low-density a-InGaZnO4 model with ρ = 4.75 g·cm⁻³, O atom (bonded to 2 Ga and 1 Zn; 2.74 Å from the defect) at an O vacancy holding one H (charge +1; as H on metal; the missing O was bonded to 2 In and 1 Ga; nearest metals Ga at 1.9 Å, In at 2.1 Å, In at 2.5 Å, Ga at 3.3 Å and In at 3.7 Å)
functional: HSE06 on r²SCAN geometries
remark: such values missed their lab check; a learned potential made the glass
¹⁷O QCC (C_Q): 5.68 MHz